Formula & Symmetry & System & Theory & Remark & Result \\
\hline
Ba2Mg6Sn3 & P-62m & (10-10) surface, 15.1 Å film & HISS & - & calculated band gap 0.00 eV \\
Pd2Se3 & Pbcn & (010) surface, 6.5 Å film & r2SCAN meta-GGA & - & density of states within about 0.2 eV of the Fermi energy 0.681 states/eV per atom \\
tetragonal lanthanum cobalt palladium phosphide LaCoPdP$_{2}$ & No. 129 & (110) slab, slab thickness = 4.1 Å & TM & - & workfunction 3.37 eV \\
Y6N5F & C2/m & - & DFT (PBEsol) & - & lowest optical-branch frequency at the BZ center (negative for an imaginary mode) 153.7 cm⁻¹ \\
monoclinic strontium copper chromium sulfide SrCuCrS$_{3}$ & No. 11 & - & r2SCAN meta-GGA & - & maximum local spin moment 2.905 μ_B \\
cubic intermetallic Sc$_{2}$Pd & No. 227 & Ag dopant on a Pd site, substitution level 1/8 & DFT-LDA & doubtful & M$_{tot}$ per cell 0.018 μ_B; maximum local spin moment 0.002 μ_B \\
monoclinic GaZn$_{2}$AgS$_{2}$Se$_{2}$ & No. 8 & - & HSE06 hybrid DFT & - & calculated band gap 1.43 eV \\
cubic francium thallium rhodium fluoride Fr$_{2}$TlRhF$_{6}$ & No. 225 & - & HSE06 hybrid DFT & - & mean atomic volume 20.8 Å3/atom \\
CaCd2 & P63/mmc & Na substituting for Ca, 1 in 12 & PET-OMAD-S (machine-learned potential) & - & substitution energy E$_{sub}$ 0.74 eV \\
intermetallic Ta$_{5}$Mo$_{2}$ & - & (001) thin film, t$_{film}$ ≈ 14 Å, surface ∥ parent {310}_cubic & r2SCAN meta-GGA & - & workfunction 3.74 eV \\
tetragonal strontium palladium germanide SrPd$_{2}$Ge$_{2}$ & No. 139 & - & r2SCAN meta-GGA & - & mean atomic volume 19.9 Å3/atom \\
trigonal Al$_{2}$Mg$_{2}$S$_{3}$Te$_{2}$ & No. 164 & - & DFT-LDA & - & electron band mass 0.32 mₑ \\